Computed values

[r2SCAN] β-silicon nitride in P6_3/m, #176, hafnium–oxygen defect pair (Hf_Si–O_N), charge -3, C1 but nearly Cs symmetry, atom: the defect's O, with 1 Si and 1 Hf as neighbours: Si-O-Hf angle = 129 deg